First-principles data

Within DFT-PBEsol, Ir substituting for Co in CoPtNi2Al4 (P4mm) (1 in 4) is found to have a mean density of states in a window of roughly ±0.4 eV centred on EF of 0.428 states/eV per atom, a net spin magnetic moment per cell of 0.000 Bohr magnetons and a maximum site-projected spin moment of 0.000 Bohr magnetons.
A neutral Ga interstitial in Mg6In2Ga (P-62m) (27-atom cell, from the pure elements) was studied in DFT-HSE06 (remark: doubtful: it includes the strain energy of another functional's geometry), where its formation energy equals 1.6 eV.
Within DFT-HSE06, Ba3ZrRu2O9 (P6_3/mmc) (remark: doubtful: the run may have ended in a false, metastable or unconverged electronic or spin state) is found to have an E_f of -2.3 eV/atom.
Within DFT-r2SCAN, BaSb2 (I4_1/amd) is found to have a calculated band gap of 0.0 eV.
Within HISS, a V_{Ru}^{×} center (site 2 of 3) in Ru5CoAl6 (P4/mmm) (periodic cell with 24 atoms) is found to have a mean density of states in a window of roughly ±0.4 eV centred on EF of 0.424 states/eV per atom.
Within DFT-PBEsol, the (010) facet of thallium trifluoride (Pnma) (3.5 Å thick layer) is found to have a CBM depth below vacuum of 7.0 eV.
Within DFT-r2SCAN, Hf4NiAl (P4/mcc) is found to have an E_f of -0.3 eV/atom.
Cu2Al2Se2TeS (P1) was studied in DFT-r2SCAN, where its harmonic average of the effective mass of holes over crystal directions equals 0.465 mₑ, its polycrystalline shear modulus in the Voigt-Reuss-Hill approximation equals 31.29 GPa, its E_VRH equals 81.69 GPa, its energy relative to the composition-weighted average of CuAlSeTe and CuAlSeS in their Cc forms equals 18.45 meV per atom, its Poisson's ratio (Hill) equals 0.305 and its polycrystalline P-wave velocity equals 4.878 km s⁻¹.